Calculated properties

Compound  System  Theory  Remark  Result
dehydrated a-SiO2 (strained, exposed Si sites, 1.4 free OH nm⁻²)  Cl atom (in Cl5Si2; bonded to Si; one of 5 alike) of reacted Si2Cl6 (split into Cl5Si2 (on O) and Cl (on Si)), surface concentration Γ = 0.69 nm⁻²  HSE06 ΔSCF on r2SCAN+rVV10 geometries  not checked against measurements; one small patch, and a learned potential made the glass; the surface is metastable, as it has a lower form; other products may be lower  ΔEB(Cl 2p3/2) relative to Si-bonded Cl in Si2Cl6 gas -0.58 eV
bare amorphous InGaZnO4 substrate  Cl atom (bonded to Si; one of 2 alike) of intact adsorbed SiHCl3, surface concentration Γ = 0.86 nm⁻²  PBEsol ΔSCF on r2SCAN+rVV10 geometries  not checked against measurements; one small patch, and a learned potential made the glass; partly dissociated, with a bond stretched by over 18%; at best metastable, as a reacted form is lower  ΔEB(Cl 2p3/2) relative to Si-bonded Cl in SiHCl3 gas -0.89 eV
β-Si3N4(0001) slab terminated by 6.0 NH2 and 6.0 NH per square nanometer of surface  Cl atom (in AlClH2N; bonded to Al; accepting an H bond from N) of the adsorbed product of the step N-AlMeCl* + NH3 → N-AlCl(NH2)* + CH4 (earlier: AlMe2Cl monomer binds at N-H and loses Me as CH4), surface concentration Γ = 0.67 nm⁻²  PBEsol ΔSCF on r2SCAN+rVV10 geometries  not checked against measurements; the product may have lower forms  core-level Cl 2p3/2 binding-energy shift (relative to Cl bonded to Al in gaseous AlMe2Cl) -2.79 eV
hydroxylated m-HfO2(-111) slab with 2.3 singly coordinated and 2.3 bridge-bonded OH groups per nm² of surface  Cl atom (in Cl3Hf; bonded to Hf) of the adsorbed product of the step O-H* + HfCl4 → O-HfCl3* + HCl, surface concentration Γ = 0.76 nm⁻²  r2SCAN ΔSCF on r2SCAN+rVV10 geometries  not checked against measurements; the product may have lower forms  ΔEB(Cl 2p3/2) relative to Hf-bonded Cl in HfCl4 gas -2.34 eV; initial-state contribution to the chlorine 2p3/2 chemical shift from chlorine bonded to hafnium in HfCl4 vapour -1.35 eV; Cl 2p3/2 core-level shift minus its initial-state part, relative to Cl bonded to Hf in gas-phase HfCl4 -0.99 eV
adsorbate-free Ru (0001) facet  Cl atom (in Cl3OW; bonded to W, and to 2 Ru of the surface) of reacted WOCl4 (split into Cl3OW (on Ru) and Cl (on Ru)), surface concentration Γ = 0.99 nm⁻²  r2SCAN ΔSCF on r2SCAN+rVV10 geometries  not checked against measurements; other products may be lower  Cl 2p3/2 core-electron binding energy shift (ΔCEBE) relative to Cl bound to W in an isolated WOCl4 molecule once the adsorbate-free substrate's work function is added -2.27 eV; Cl 2p3/2 BE shift, initial-state part (adsorbate-free surface WF added, reference: Cl bonded to W in gas-phase WOCl4) 0.44 eV; final-state contribution to the Cl 2p3/2 core-level shift relative to Cl bonded to W in gas-phase WOCl4, with the work function of the adsorbate-free surface added -2.71 eV
adsorbate-free Cu (111) facet  Cl atom (in Cl3MoO; bonded to Mo, and to 2 Cu of the surface) of the adsorbed product of the step MoOCl4 → MoOCl3* + Cl*, surface concentration Γ = 1.14 nm⁻²  PBEsol ΔSCF on r2SCAN+rVV10 geometries  not checked against measurements; may be in another magnetic state; the product may have lower forms  Cl 2p3/2 core-electron binding energy shift (ΔCEBE) relative to Cl bound to Mo in an isolated MoOCl4 molecule once the adsorbate-free substrate's work function is added -2.37 eV
bare RuAl(110)  Cl atom (bonded to Ru of the surface) of intact adsorbed SnCl4, coverage 1.00 per nm²  RPBE ΔSCF on r2SCAN+rVV10 geometries  not checked against measurements; partly dissociated, with a bond stretched by over 18%; at best metastable, as a reacted form is lower  Cl 2p3/2 core-electron binding energy shift (ΔCEBE) relative to Cl bound to Sn in an isolated SnCl4 molecule once the adsorbate-free substrate's work function is added -3.98 eV
amorphous Al2O3 with 7.2 OH per nm²  Cl atom (bonded to B; accepting an H bond from O; one of 3 alike) of intact adsorbed BCl3, coverage 0.90 per nm²  HSE06 ΔSCF on r2SCAN+rVV10 geometries  not checked against measurements; one small patch, and a learned potential made the glass; the surface is metastable, as it has a lower form; a bond of the surface opens  ΔEB(Cl 2p3/2) relative to B-bonded Cl in BCl3 gas -2.71 eV
adsorbate-free Mo (110) facet  Cl atom (bonded to 3 Mo of the surface; one of 2 alike) of reacted SOCl2 (split into S (on Mo), O (on Mo) and 2 × Cl (on Mo)), surface concentration Γ = 0.89 nm⁻²  r2SCAN ΔSCF on r2SCAN+rVV10 geometries  not checked against measurements; other products may be lower  Cl 2p3/2 core-electron binding energy shift (ΔCEBE) relative to Cl bound to S in an isolated SOCl2 molecule once the adsorbate-free substrate's work function is added -2.45 eV; Cl 2p3/2 BE shift, initial-state part (adsorbate-free surface WF added, reference: Cl bonded to S in gas-phase SOCl2) 0.30 eV; final-state contribution to the Cl 2p3/2 core-level shift relative to Cl bonded to S in gas-phase SOCl2, with the work function of the adsorbate-free surface added -2.75 eV
bare NiSi(010), in the setting Pnma, whose b is the shortest axis  Cl atom (in Cl3Ta; bonded to Ta) of reacted TaCl5 (split into Cl3Ta (on Ni and Si) and 2 × Cl (on Si)), coverage 0.89 per nm²  PBEsol ΔSCF on r2SCAN+rVV10 geometries  not checked against measurements; the thin slab distorts; the surface is metastable, as it has a lower form; other products may be lower  Cl 2p3/2 XPS chemical shift (work function of the adsorbate-free surface added) from the average of the chemically distinct Cl atoms bonded to Ta in gas-phase TaCl5 -2.42 eV
Ir(111), with a quarter layer of O in fcc hollows (2×2)  Cl atom (in Cl5W; bonded to W, and to Ir of the surface; one of 2 alike) of reacted WCl6 (split into Cl5W (on Ir and O) and Cl (on Ir)), coverage 0.98 per nm²  PBEsol ΔSCF on r2SCAN+rVV10 geometries  not checked against measurements; other products may be lower  Cl 2p3/2 core-electron binding energy shift (ΔCEBE) relative to Cl bound to W in an isolated WCl6 molecule once the adsorbate-free substrate's work function is added -1.64 eV